crystal, case, functional, remark, E_a relative to separately adsorbed reactants [eV]
reaction Ru(dmbd)(CO)3* + O* → Ru(CO)3* + CH3C(CH2)C(CH3)CH2O* on Ru(10-15) precovered with 5.9 O per nm², "1.69 nm² cell, dmbd: 2,3-dimethylbutadiene", r2SCAN+rVV10//rev-vdW-DF2, "the same calculation in rev-vdW-DF2 missed its lab check on clean surfaces' barriers; the layer rearranges into a higher form than its reference, and a lower one may exist; the search may have missed a lower arrangement of the layer; only an estimate, as no saddle converged", 2.45
reaction Rh(MeCp)(chd)* + O* → Rh(cyclo[C(CH2)CHCHCHCH])(chd)* + OH* on Rh(211) precovered with 7.9 O per nm², "1.78 nm² cell, chd: 1,3-cyclohexadiene", rev-vdW-DF2, "this method missed its lab check on clean surfaces' barriers; the layer rearranges into a higher form than its reference, and a lower one may exist; an adsorbate's ring lies on the surface, and has nearly left its metal", 0.85